Simulation summary

We ran HSE06 ΔSCF on r2SCAN geometries on an In atom (neighbours O at 2.15, 2.24, 2.25, 2.26 and 2.33 Å; H at 1.77 Å; nearest metal Ga at 3.29 Å; 1.77 Å from the defect) at interstitial H (charge -1; as H on metal; nearest metals In at 1.8 Å, Ga at 2.3 Å, Ga at 2.5 Å, In at 3.0 Å and In at 3.1 Å) in amorphous In-Ga oxide (In:Ga = 1:2) (remark: not checked against measurements; a learned potential made the glass; usually not the lowest form at this charge; without the cell's charged background, about 0.2 eV higher per unit of positive charge) and found that its core-level In 3d binding-energy shift (relative to its element's mean in the defect-free film) is -0.21 eV.
We ran RPBE on r2SCAN geometries on vacancy-mediated Nb diffusion in TiB₂ in P6/mmm, hexagonal (on Ti's site, paired with a vacancy of Ti) (remark: the same calculation in r2SCAN missed its lab check; may not be converged with the cell's size) and found that its activation energy of diffusion at a fixed vacancy concentration is 6.81 eV.
When a Zn-on-Rh substitution in RhAl in Pm3̄m, cubic (rich limits set by the pure elements or spontaneous vacancies, ignoring other compounds) is calculated with r2SCAN (remark: not checked against measurements), the solution energy (Rh-rich, Zn from bulk Zn) is 2.61 eV and the solution energy (Al-rich, Zn from bulk Zn) is 0.83 eV.
When nitrogen substituting for oxygen in amorphous gallium zinc oxide with Ga:Zn = 2:1 (at an O site originally bonded to Ga at 1.83 Å, Ga at 1.84 Å, Zn at 2.02 Å) is calculated with DD-PBE0 (remark: a learned potential made the glass; not checked against measurements, and a related check on crystals missed; one site in one model), the transition level below conduction band (+1/-1) is 1.89 eV and the transition level above valence band (+1/-1) is 2.61 eV.